Computed values

We ran PET-OMat-S (machine-learned potential) on orthorhombic Ni2Sc2Si in Immm and found that its cell volume per atom is 15.5 Å^3/atom.
We ran GGA-PBEsol on PtAg2 in Cmcm and found that its cell volume per atom is 16.0 Å^3/atom.
When rhombohedral PtRu3Y2 in R-3m is calculated with HSE, the cell volume per atom is 17.7 Å^3/atom.
When BaSn2Ge2 in I4/mmm is calculated with HISS+SOC, the cell volume per atom is 28.4 Å^3/atom.
When monoclinic Ge2BiSbTe5 in Cm is calculated with SG4, the cell volume per atom is 29.9 Å^3/atom.
We ran HISS on tetragonal Ir6RuHf in P4/mmm and found that its cell volume per atom is 14.4 Å^3/atom.
We ran HSE on monoclinic Sn2MoHfS8 in C2/m (under biaxial strain of +0.75% in the (010) plane) and found that its cell volume per atom is 23.4 Å^3/atom.
When rhombohedral Cu8SF6 in R-3 is calculated with r²SCAN, the cell volume per atom is 12.1 Å^3/atom.